Calculated properties

NbCu$_{3}$Te$_{4}$ (space group I$\bar{4}$2m)
functional: r2SCAN meta-GGA
E$_{form}$: -0.15 eV atom⁻¹

monoclinic digallium trisulfide (space group Cc), (10$\bar{1}$) facet
functional: r2SCAN+rVV10
surface energy γ: 0.64 J/m²

Al$_{2}$Pt$_{3}$Ce (space group P6/mmm)
functional: r2SCAN meta-GGA
remark: the magnetic order is undecided
magnetic moment: 0.17 μB per atom

ordered Hf$_{0.25}$Zr$_{0.75}$N (space group Pm$\bar{3}$m), (100) facet
functional: the study of adsorption in HSE06 (starting from r2SCAN's structures)
remark: on one of two sides that nearly tie
E$_{ad}$ of H using HSE06: -0.42 eV
E$_{ad}$ of Cl using HSE06: -2.38 eV
E$_{ads}$(H) − E$_{ads}$(Cl) (HSE06): 1.96 eV